Simulation summary

## amorphous SiO2 with 4.1 F per nm², etch step (*O)SiF3 + COF2(g) → *OCOF + SiF4(g) (COF2 breaking the last Si-O back bond; once the site has reacted with 2 HF), at the Si that starts bonded to F at 1.56, F at 1.57, F at 1.57 and O at 1.60 Å, whose 1.60 Å bond breaks, 1.45 nm² cell
rev-vdW-DF2//r2SCAN+rVV10 results
remark: not checked against measurements; one patch of a glass that a learned potential made; one site of one small amorphous model; the surface is metastable, as it has a lower form
initial-state adsorption energy Ead (negative for binding): -0.31 eV
reaction energy from separated reactants to separated products: 0.14 eV
ΔE_rxn (separated reactants → separated products, best site found): -0.41 eV
ΔE (separated reactants → adsorbed products): -0.19 eV

## CoSi₂ (cobalt disilicide) (#225), phosphorus interstitial defect (Pᵢ), most stable, P replaces an Co atom and kicks it out, 1 Co and 8 Si around P, host Co displaced off lattice sites, μ_P from PH₃ decomposing to give off H₂
RPBE on rescaled r2SCAN geometries results
remark: not checked against measurements
heat of solution without zero-point correction: 1.21 eV
E_sol incl. r2SCAN ZPE: 1.04 eV

## clean (0001) surface of ruthenium, band of the antisymmetric Ru-O stretch of O bonded to C and three Ru (mixed with the skeletal bend at Ru bonded to O and 9 Ru; 2 modes per cell) at the reacting site before the step OMe* → H2C=O* + H* (earlier: OMe is adsorbed alone), supercell cross-section 1.0 nm²
rev-vdW-DF2 results
d_avg of the bonds involved in the stretching mode: 2.153 Å

## heavily doped InP (F-43m) with 3.12% substitution of P by Sb ([Sb] = 6.1×10²⁰ cm⁻³), ordered doping with neutral centers, lattice parameters constrained to undoped r2SCAN+rVV10 values, excluding spin-orbit coupling
LAK on r2SCAN geometries results
remark: the same calculation in HSE06 missed its lab check
calculated dopant-induced band-gap change ΔEg between host-derived band edges: -0.052 eV